At the r2SCAN+U level, monoclinic CaF5Ti [C2/c] shows a magnetic moment of 0.14 μ_B/atom.